DFT results

| Compound | Symmetry | Method | Formation energy [eV per atom] |
|---|---|---|---|
| Y5In2Te2 | Cmce | r2SCAN+rVV10 | -1.05 |
| monoclinic La$_2$Ni$_5$Al$_5$ | Pm | r²SCAN | -0.56 |
| PdTeSe | Pmn21 | r²SCAN | -0.28 |
| Ba2Cu3 | R-3m | r²SCAN | 0.08 |
| hexagonal Fr$_2$OsO$_3$ | P6$_3$/mmc | r2SCAN+rVV10 | -1.39 |
| triclinic La$_4$NiFe$_3$O$_{12}$ | P-1 | r2SCAN+U | -2.75 |
| tetragonal Sr$_5$CaZn$_4$ | P4/mmm | r²SCAN | -0.13 |
| rhombohedral Na$_3$Cr$_4$F$_{12}$ | R-3 | r2SCAN+U | -2.86 |